Simulation summary

Nb migration along the Ti-terminated Ir(111)/TiN(111) coincidence interface (16:13 coincidence cell, rotation angle 13.9°, TiN strained by 0.8% and 0.8%) was studied in r2SCAN meta-GGA (remark: this method missed its lab check; an idealized interface), where its ΔE_sub of Nb relative to the most stable Nb state there equals 0.00 eV.